* hydroxylated α-cristobalite SiO₂(101) (single silanols, 4.9 OH/nm²), band of the O-H stretch of OH bonded to Si (one mode per cell) at the reacting site after the step O-H* + MoOCl4 → O-MoOCl3* + HCl, computational cell 1.6 nm² in area: PBEsol (remark: not checked against measurements; the product may have lower forms; rough, from few k-points) infrared intensity (per cell, summed over both in-plane directions) 170 km/mol
* (2×1)-reconstructed Si(100) surface with each dimer capped by one OH and one H and all OH on the same side of the row, band of the bend of SiH bonded to three Si (8 modes per cell), computational cell 1.2 nm² in area: r²SCAN+rVV10 (remark: not checked against measurements; this method's intensities are noisy on Si and Ge, and weak ones by twofold or more) infrared intensity (per cell, field normal to the surface) 3.7 km/mol
* (0001) surface of β-Si₃N₄ bearing 6.0 NH₂ and 6.0 NH per square nanometer, band of the scissor of NH2 bonded to Si (2 modes per cell) at the reacting site before the step N-H* + SiMe2(NMe2)2 → N-SiMe2(NMe2)* + HNMe2, computational cell 1.5 nm² in area: r²SCAN+rVV10 (remark: not checked against measurements) infrared intensity (per cell, field normal to the surface) 62 km/mol